Calculated properties

Al₃PN₂ (#156) was studied in DFT-PBEsol, where its energy of formation equals -0.87 eV/atom.